Calculated properties

Crystal; Space group; Case; Theory; Remark; Result
MgCdZn2O4; Cmmm; -; DFT (PBEsol); doubtful; "lowest optical phonon at the zone centre (negative if imaginary) -80.83 cm⁻¹; mean electronic relative permittivity 5.229; long-wavelength refractive index (mean over directions) 2.287"
VRu2Mg; Fm-3m; at 10 GPa; HSE06 hybrid DFT; -; lowest optical phonon at the zone centre (negative if imaginary) 169.9 cm⁻¹
K5AuO2Se; P4/mmm; -; DFT (PBEsol); -; "lowest optical phonon at the zone centre (negative if imaginary) 57.02 cm⁻¹; mean electronic relative permittivity 3.252; long-wavelength refractive index (mean over directions) 1.803"
Cd2Zn4S3Se3; P3m1; +0.5% biaxial strain in the (10-10) plane; PET-OMAD-S (machine-learned potential); -; lowest optical phonon at the zone centre (negative if imaginary) 28.15 cm⁻¹